Calculated properties

compound & functional & remark & energy required to break the bond at T = 0 K [eV] \\
\hline
the gas-phase dissociation Zn(OiPr)2 → Zn(OiPr) + OiPr & r2SCAN-D4//ωB97X-D3(BJ) & not checked against measurements & 3.48 \\
the gas-phase dissociation SnHEt2 → SnEt2 + H & PBE0-D3(BJ)//ωB97X-D3(BJ) & not checked against measurements & 1.98 \\
gas-phase dissociation HfCl2(NEt2) → HfCl2 + NEt2 & r2SCAN-D4//ωB97X-D3(BJ) & not checked against measurements & 4.12 \\
SnF3(PH3) + F channel of gas-phase SnF4(PH3) dissociation & B2GP-PLYP-D3(BJ)//ωB97X-D3(BJ) & not checked against measurements & 4.68 \\
the gas-phase dissociation GeCl2(OH) → GeCl(OH) + Cl & ωB97M-V//ωB97X-D3(BJ) & not checked against measurements & 1.76 \\
SnF(NH2)(g) dissociating to SnF(g) and NH2(g) & PBE0-D3(BJ)//ωB97X-D3(BJ) & not checked against measurements & 3.26 \\
the gas-phase dissociation TiCp2Me2 → TiCpMe2 + Cp & ωB97M-V//ωB97X-D3(BJ) & not checked against measurements & 3.06 \\
the gas-phase dissociation B(OiPr)2 → B(OiPr) + OiPr & B2GP-PLYP-D3(BJ)//ωB97X-D3(BJ) & not checked against measurements & 3.76 \\